According to r2SCAN's bands fitted to HSE06's (with spin-orbit coupling), AgAlSi2As4 (I-4) (temperature: 600, bands: hse06, carriers: electrons, doping: 19) has a band gap of the bands used, in HSE06 with spin-orbit coupling of 1.37 eV.
At the r2SCAN level, Ta8InSn (R-3m, No. 166) shows a density of 14.97 g/cm³, an energy above competing phases of 133 meV/atom, a cohesive energy of 6.86 eV/atom and a states at Fermi level of 0.90 per eV per atom.
According to r2SCAN, La3BiO4 (P4/mmm, No. 123) has a formation energy of -3.09 eV/atom.
According to Meep, on r2SCAN with the gap of HSE06, Ga2Al3SeI9 (P1, No. 1) has a wire-grid extinction ratio at 193 nm of 41.7 dB and a wire-grid transmittance at 193 nm of 27 %.